First-principles data

Calculations on the (11-20) surface plane of rhombohedral LaAlO3 with band alignment (HSE06, as a correction to r2SCAN) (remark: about 1.3 eV less on a face of like energy) yield a HSE06 VBO for holes coming from cubic SiC of 0.94 eV and a HSE06 barrier height min(Φ_e, Φ_h) from SiC (cubic) for the most stable surface orientation of 0.94 eV.